With PET-OMat-S (machine-learned potential), we obtain for PdPt₅ in C2/m a formation enthalpy of -0.02 eV/atom.
With r2SCAN+D3(BJ), we obtain for C₆H₆IN in P2₁/m a formation enthalpy of -0.06 eV/atom.
With DFT (LDA), we obtain for Ba₅Se₄Te in I4/m a formation enthalpy of -2.14 eV/atom.
With optB86b-vdW, we obtain for Ge₂Pt₂Y in P4/nmm (remark: doubtful: it includes the strain energy of another functional's geometry) a formation enthalpy of -0.87 eV/atom.
Calculations on Bi₂GeMg in P4/mmm with MS-B86bl yield a formation enthalpy of 0.06 eV/atom.
Calculations on KO₆VW in Ima2 with PBE+U yield a formation enthalpy of -2.31 eV/atom.
Calculations on Al₂CoCu₂ in I4/mmm with DFT (r2SCAN) yield a formation enthalpy of -0.37 eV/atom.
With r2SCAN+rVV10, we obtain for Br₁₂CrCs₄Ge in R3̄m (remark: doubtful: it includes the strain energy of another functional's geometry) a formation enthalpy of -1.56 eV/atom.
With r2SCAN+D3(BJ), we obtain for SSe₇Sn₂Ti₂ in P3m1 a formation enthalpy of -0.65 eV/atom.
With DFT (PBEsol), we obtain for Li₂MgSiTe₄ in I4̄2m a formation enthalpy of -0.57 eV/atom.
With hybrid DFT (HSE06), we obtain for Al₅Ge₄Rh₂SnY₆ in Amm2 a formation enthalpy of -0.99 eV/atom.
With DFT (r2SCAN), we obtain for Cd₃MgSeTe₃ in Amm2 a formation enthalpy of -0.72 eV/atom.